{"formula": "zinc-blende GaAs", "sg": "F-43m", "case": "As on Ga's site next to Be on Ga's site, charge 0, spin 1/2, about Cs symmetry, nucleus: As with 1 Be at 2.29 Å, 2 Ga at 2.47 Å and 1 As at 2.54 Å, 4.31 Å from the atom with the most spin", "xc": "r²SCAN on HSE06 geometries", "remark": "the isotropic part lacks core polarization; in a test radical the isotropic part was over 25% off the all-electron value", "⁷⁵As isotropic hyperfine coupling constant a_iso [MHz]": 90.6, "axial hyperfine interaction parameter b for ⁷⁵As (where A∥ = a + 2b) [MHz]": 63.6}
{"formula": "4H-SiC", "case": "As incorporated on the Si sublattice neighboring Mg incorporated on the Si sublattice, 4H polytype, charge 0, spin 1/2, on the quasi-cubic site of Si and the quasi-cubic site of Si, about C1 symmetry, nucleus: As with 4 C at 1.86 to 1.93 Å, part of the defect, 5.01 Å from the atom with the most spin", "xc": "r²SCAN on HSE06 geometries", "remark": "the isotropic part lacks core polarization; in a test radical the isotropic part was over 25% off the all-electron value", "⁷⁵As isotropic hyperfine coupling constant a_iso [MHz]": 0.98, "axial hyperfine interaction parameter b for ⁷⁵As (where A∥ = a + 2b) [MHz]": 1.34}